First-principles data

Ba4FeCuO6 (space group C2/m) | PBEsol | arithmetic mean of the Voigt and Reuss shear moduli: 34.56 GPa | E_Hill: 90.94 GPa | largest single-site spin moment (m_max): 2.391 μB | Poisson's ratio (Voigt–Reuss–Hill average): 0.316 | longitudinal sound velocity vl (polycrystalline): 4.538 km s⁻¹ | shear sound speed (polycrystalline): 2.355 km s⁻¹